With r²SCAN+U, we obtain for Cd2NiF6 (P4_2/mnm) an ab-plane hole mass of 3.9 mₑ and a m_h* along c of 4.7 mₑ.
With DFT (r2SCAN), we obtain for Th2O(PO4)2 (Cmce) a b-axis hole mass m_h,b of 2.0 mₑ, a m_h* along c of 5.1 mₑ and a m_h* along a of 13 mₑ.
Calculations on Ba2Sr5B4S13 (C2/c) with DFT (r2SCAN) yield a m_h at 13° to [100] of 7.0 mₑ, a hole mass 13° off the ab-plane normal of 10 mₑ and a b-axis hole mass m_h,b of 20 mₑ.
With r²SCAN+rVV10, we obtain for SrSc2Se4 (P2/m) a m_h* along a of 0.24 mₑ, a b-axis hole mass m_h,b of 0.63 mₑ and a hole effective mass m_h* normal to the (001) plane of 2.8 mₑ.
Calculations on C12H15Cl2NO4 (P-1) with r²SCAN+rVV10 yield a hole effective mass at 14° from the b axis of 5.2 mₑ and an effective mass of holes at 19° to the bc-plane normal of 13 mₑ.
With r²SCAN+rVV10, we obtain for Ag2CdCl4 (I-42m) an ab-plane hole mass of 2.9 mₑ and a m_h* along c of 2.5 mₑ.
Calculations on Rb3Al2H9 (P6_3/mmc) with DFT (r2SCAN) yield an ab-plane hole mass of 1.9 mₑ and a m_h* along c of 1.9 mₑ.
Calculations on TiP4O12 (C2/c) with DFT (r2SCAN) yield a hole mass 9° off the c-axis of 23 mₑ and a b-axis hole mass m_h,b of 48 mₑ.
Calculations on NaCrF4 (P2_1/c) with r²SCAN+U yield a b-axis hole mass m_h,b of 7.8 mₑ.
Calculations on tetragonal perovskite SrSnO3 with DFT (r2SCAN) yield an ab-plane hole mass of 3.2 mₑ and a m_h* along c of 1.3 mₑ.
Calculations on C11H14N2O4S (P2_1) with r²SCAN+rVV10 yield a m_h at 3° to [100] of 2.5 mₑ, a b-axis hole mass m_h,b of 11 mₑ and a hole mass 3° off the ab-plane normal of 25 mₑ.
Calculations on KNaBa2(BO3)2 (C2/m) with DFT (r2SCAN) yield a m_h* at 9° from [10−1] of 2.3 mₑ, a b-axis hole mass m_h,b of 3.6 mₑ and a hole mass 21° off the ab-plane normal of 12 mₑ.
With r²SCAN+rVV10, we obtain for C22H14 (P21) a b-axis hole mass m_h,b of 1.2 mₑ, a m_h* along a of 1.7 mₑ and a m_h* along c of 24 mₑ.
With DFT (r2SCAN), we obtain for RbLiN2H4S2O6 (P-1) a m_h* at 23° from [101] of 16 mₑ and a m_h* at 14° from [11−1] of 27 mₑ.
Calculations on Rb3Cd2SnF9 (P-3m1) with DFT (r2SCAN) yield an ab-plane hole mass of 1.3 mₑ and a m_h* along c of 2.4 mₑ.
With r²SCAN+rVV10, we obtain for CsAuI2 (C2/m) a m_h* at 7° from [101] of 1.1 mₑ, a b-axis hole mass m_h,b of 1.9 mₑ and a hole effective mass along [10−1] of 2.2 mₑ.
Calculations on Sr7Y6SeF30 (R-3) with DFT (r2SCAN) yield an ab-plane hole mass of 37 mₑ.
Calculations on Cr2Se3 (R-3c) with DFT (r2SCAN) yield an ab-plane hole mass of 0.46 mₑ and a m_h* along c of 0.31 mₑ.
Calculations on Na2SrPbBr6 (R3) with r²SCAN+rVV10 yield an ab-plane hole mass of 3.2 mₑ and a m_h* along c of 5.0 mₑ.
With r²SCAN+rVV10, we obtain for K2Sc2ZrSe6 (C2/m) a m_h* along a of 0.36 mₑ, a b-axis hole mass m_h,b of 0.37 mₑ and a hole effective mass m_h* normal to the (001) plane of 11 mₑ.
Calculations on AgCuTiSe3 (P2_1/m) with DFT (r2SCAN) yield a b-axis hole mass m_h,b of 0.18 mₑ, a m_h at 5° to [100] of 0.90 mₑ and a hole mass 5° off the ab-plane normal of 4.5 mₑ.
With DFT (r2SCAN), we obtain for Sr3W2O9 (R-3c) an ab-plane hole mass of 3.1 mₑ and a m_h* along c of 2.8 mₑ.
Calculations on Ra2LaCu2CoO7 (Pmmm) with r²SCAN+U yield a b-axis hole mass m_h,b of 0.48 mₑ and a m_h* along a of 0.53 mₑ.
With r²SCAN+rVV10, we obtain for GdBiO2Br2 (P4mm) an ab-plane hole mass of 1.2 mₑ and a m_h* along c of 7.7 mₑ.
Calculations on NaSr3CoO6 (R-3c) with r²SCAN+U yield an ab-plane hole mass of 4.0 mₑ and a m_h* along c of 3.0 mₑ.
With r²SCAN+rVV10, we obtain for Rb4NpPu3Te8 (R-3m) an ab-plane hole mass of 0.80 mₑ and a m_h* along c of 17 mₑ.
With r²SCAN+rVV10, we obtain for C13H22O5 (P-1) a m_h* at 11° from [10−1] of 6.5 mₑ and a m_h* at 9° from [101] of 19 mₑ.
With DFT (r2SCAN), we obtain for YSbO4 (C2/c) a hole mass 9° off the c-axis of 2.5 mₑ, a b-axis hole mass m_h,b of 4.0 mₑ and an effective mass of holes at 9° to the bc-plane normal of 6.4 mₑ.
With r²SCAN+rVV10, we obtain for Cs2SeI4 (I4/mmm) an ab-plane hole mass of 4.8 mₑ.
Calculations on MgAl2(PO4)2(OH)2·8H2O (P-1) with DFT (r2SCAN) yield a m_h at 4° to [100] of 3.2 mₑ, a hole mass 16° off the c-axis of 16 mₑ and a hole effective mass at 7° from the normal to the ac plane of 44 mₑ.
Calculations on C16H10N4O2 (P-1) with r²SCAN+rVV10 yield a m_h at 3° to [100] of 5.8 mₑ and a hole effective mass at 12° from the b axis of 32 mₑ.
With DFT (r2SCAN), we obtain for Cs3Au2O4 (C2) a b-axis hole mass m_h,b of 4.1 mₑ, an effective mass of holes at 7° to the bc-plane normal of 6.8 mₑ and a hole mass 7° off the c-axis of 14 mₑ.